Computed values

Q: What does LDA give for the Ag$_{2}$BeI$_{4}$(101) surface (I$\bar{4}$2m, tetragonal) (16.7 Å thick film)?
A: The computed band-gap energy is 2.43 eV.